Computed values

According to ωB97M-V//ωB97X-D3(BJ), the abstraction SiBr$_{4}$(g) + CH$_{3}$(g) → SiBr$_{3}$(g) + CH$_{3}$Br(g) (remark: this method missed its lab check on activation energies) has a ΔH‡ (298 K, doublet path, vs. separated reactants) of 88.5 kJ/mol. At the CCSD(T)//PBE0-D3(BJ) level, the gas-phase reaction HfH(NMe2)3 → HfH(NMe2)2 + NMe2 (remark: not checked against measurements) shows a bond dissociation enthalpy, ΔH_298 of 420.7 kJ/mol. According to LAK on r2SCAN geometries, a Zn atom (bonded to 4 O at 1.88 to 2.02 Å) in amorphous In-Ga-Zn oxide (In:Ga:Zn = 1:3:6) (defect-free, quenched sample 4) (remark: such values missed their lab check; a learned potential made the glass) has a ⁶⁷Zn NQCC (C_Q) of 14.2 MHz. At the PBEsol + defect scattering theory level, a Sn atom occupying a Si lattice site in cubic CoSi$_{2}$ (space group Fm$\bar{3}$m) (remark: not checked against measurements) shows a residual resistivity per atomic percent in the dilute limit of 1.24 μΩ cm per at.%. According to r2SCAN on r2SCAN+rVV10 geometries, a free-standing (-111) film of 6 cation layers cut from monoclinic (P21/c) HfO2 (bare, doped with 1 Ba for Hf and 1 O vacancy per 44 Å² cell, dopants in the second cation layer) (remark: not checked against measurements) has a solution energy (taking up rock-salt BaO and giving off monoclinic HfO2) of 1.862 eV per Ba and a change in vacuum-level discontinuity on dopant incorporation (surface near the dopants minus remote surface) of -0.62 eV. According to PBE0-D3(BJ), gaseous InMe3(py) (py: pyridine) has an In-C internuclear separation (center-ligand) of 2.177 Å, an In-N internuclear separation (center-ligand) of 2.402 Å, a partial charge on the central In from IAO population analysis of 0.92 e and a Bader charge of the central In atom of 1.29 e. At the r2SCAN level, Fe substituting for Ga at an extrinsic stacking fault (ESF) on (0001) in hexagonal GaN (space group P6$_{3}$mc) (net charge 0 e) (remark: not checked against measurements) shows a ΔE$_{seg}$ (site adjacent to the fault plane, nearest position, negative = segregation favored) of -0.003 eV, a minimum segregation energy among sites near the fault, negative if attractive of -0.007 eV and a Δγ per 1% of sites (dilute random solution estimate) of -0.1 mJ/m². At the r2SCAN molecular dynamics level, one impact of a neutral 35 eV Ar atom on (2×1)-reconstructed silicon (100) surface with one fluorine atom bonded to each dimer atom (incident along the normal, aimed at a point 0.1 Å from the highest Si atom, on a line that passes 0.59 Å from F 1.5 Å above the top and 0.10 Å from Si at the top, slab at 0 K, at the moment of the greatest force on the projectile) (remark: one trajectory, not a mean) shows a force acting on the projectile of 33.4 eV/Å, a distance from the impinging particle to its closest fluorine neighbor of 1.49 Å, a vertical distance of the projectile below the host's top atom (negative above it) of -2.50 Å and an E$_{kin}$,proj of 16.35 eV. At the rev-vdW-DF2//r2SCAN+rVV10 level, the etch step *Hf + *OH + HCl(g) → *Hf-Cl + H2O(g) (HCl turning OH into H2O) on monoclinic HfO$_{2}$($\bar{1}$11) slab with a hydroxylated surface, OH densities 2.3 per nm² (terminal) and 2.3 per nm² (bridging) (A = 1.31 nm² per surface cell) (remark: not checked against measurements) shows an E$_{ads}$ before reaction (negative = bound) of -0.51 eV and an E$_{rxn}$ at the best site found, isolated reactants to isolated products of -0.41 eV. At the ωB97M-V//ωB97X-D3(BJ) level, the gas-phase dissociation SO(OH)⁻ → S(OH)⁻ + O (remark: not checked against measurements) shows a 0 K dissociation energy of 4.39 eV. According to RPBE on rescaled r2SCAN geometries, a free-standing 1.14 nm thick (112) film of Al3Ti (space group I4/mmm) (D022 structure, 5 atomic layers, 300 K, current along [1-10]) (remark: not checked against measurements; functionals differ widely on its moments) has a G$_{ball}$/W of 5.36 G₀/nm, a ballistic conductance per unit cross-sectional area of 0.359 ×10¹⁵ S/m², a ballistic conductance per unit area normalised by its bulk value of 0.749 and a fraction of bulk conductivity at the same constant scattering time of 0.432. At the CCSD(T)//ωB97X-D3(BJ) level, the gas-phase electron-impact dissociative ionization InBr$_{2}$ + e⁻ → Br⁺ + InBr + 2e⁻ (remark: not checked against measurements) shows a thermodynamic threshold energy at 0 K of 13.02 eV.